Computed values

With HSE06, we obtain for interstitial Ni (Ni_i) in gallium arsenide (chemical potentials referenced to the elemental phases) (remark: a lower state may be missing; a hybrid suits this metal reservoir poorly; not checked against measurements) a formation energy ΔEf with the Fermi level at the center of the bandgap of 1.39 eV, a ground-state defect charge for EF − EV = Eg/2 of 0.00 e, a defect formation energy at the valence band maximum (q = +1) of 0.77 eV and a defect formation energy at the valence band maximum (q = 0) of 1.39 eV.